{"formula": "Si(110) with a monolayer of H (one on each outermost Si atom)", "case": "etch step (*Si)(*SiH)2SiH + HBr(g) → (*SiH)2SiHBr + *SiH (HBr breaking the Si-Si back bond), 1.25 nm² surface cell", "xc": "HSE06-D3(BJ)//r²SCAN+rVV10 with a ωB97M-V cluster correction", "remark": "not checked against measurements", "E_ads of the reactant (negative if bound) [eV]": -0.15, "E_rxn (product minus isolated reactants) [eV]": -0.51}
{"formula": "amorphous SiO2 with a surface OH density of 4.1 nm⁻²", "case": "reaction O-H* + AlMe3 → O-AlMe2* + CH4 (first ligand exchange), 1.45 nm² supercell", "xc": "rev-vdW-DF2//r²SCAN+rVV10", "remark": "not checked against measurements; one patch of a glass that a learned potential made", "E_ads before reaction (negative = bound) [eV]": -0.98, "E_rxn (non-interacting reactants to non-interacting products) [eV]": -2.35, "net energy change from isolated reactants to isolated products at the most favorable site examined [eV]": -2.55, "reaction energy from isolated reactants to adsorbed products (before desorption) [eV]": -2.43, "energy change on desorption of the product molecule (adsorbed → gas) [eV]": 0.08}